Calculated properties

interstitial H near the β-Ga2O3(010)/a-SiO2 interface, host a-SiO2, depth from interface 2: 0.6 Å, bonded neighbors: 1 O at q = +1, 1 Ga at q = -1
functional: r²SCAN
remark: one site in one model; shallow levels aren't counted
stable charge across the gap of β-Ga2O3: 1 e

an O vacancy near the interface of amorphous Al2O3 on β-Ga2O3(-201), 3.7 Å into the amorphous Al2O3 from interface 1, at a site bonded to 3 Al
functional: r²SCAN
remark: one site in one model; shallow levels aren't counted; a lower structure may be missing
stable charge across the gap of β-Ga2O3: 2 e